DFT results

compound; symmetry; theory; MLIP-relaxed volume [Å3/atom]; energy of formation from structural optimisation using only a machine-learning force field [eV/atom]; energy above the convex hull after relaxation with a machine-learned potential alone [meV atom⁻¹]
Sr4Co4O11; R-3m, rhombohedral; a learned potential, which relaxed it where DFT didn't; 12.53; -2.005; 116
TlBaBrO2; Cmcm; a learned potential, which relaxed it where DFT didn't; 20.59; -1.798; 39
Rb3CuSnO5; P-1, triclinic; a learned potential, which relaxed it where DFT didn't; 19.09; -1.514; 45
MnNiBe; P-62m, hexagonal; a learned potential, which relaxed it where DFT didn't; 10.66; -0.205; 104
K6C2O7; R-3, rhombohedral; the learned potential PET-MAD, at its own relaxed structure and not DFT's; 17.69; -1.729; 46
TiO3H2; P1, triclinic; a learned potential, which relaxed it where DFT didn't; 9.83; -2.089; 102
Na2NiO2; C2/m, monoclinic; the learned potential PET-OMATPES, at its own relaxed structure and not DFT's; 11.50; -1.407; 13
CsCaRu4As4; P4/mmm, tetragonal; the learned potential PET-MAD, at its own relaxed structure and not DFT's; 21.33; -0.632; -16
Ti2Ru2Rh4B; I4/mmm, tetragonal; the learned potential PET-MAD, at its own relaxed structure and not DFT's; 13.42; -0.589; 62
CaCl2O8; C2/c, monoclinic; a learned potential, which relaxed it where DFT didn't; 13.25; -0.699; 101
Pd3Sn4; I-43d, cubic; a learned potential, which relaxed it where DFT didn't; 19.80; -0.310; 218
Fe3WN4; Pm-3m; a learned potential, which relaxed it where DFT didn't; 9.33; 0.047; 221
SrMn2O4; C222_1, orthorhombic; a learned potential, which relaxed it where DFT didn't; 11.65; -2.402; 35
CaRh6ZnAs3; P-6m2, hexagonal; a learned potential, which relaxed it where DFT didn't; 15.24; -0.603; 80
Li2CaRu3P3; P4/nmm, tetragonal; the learned potential PET-MAD, at its own relaxed structure and not DFT's; 16.54; -0.833; 37
Ti3Pt3SnSi2; P3m1, trigonal; a learned potential, which relaxed it where DFT didn't; 17.58; -0.873; 85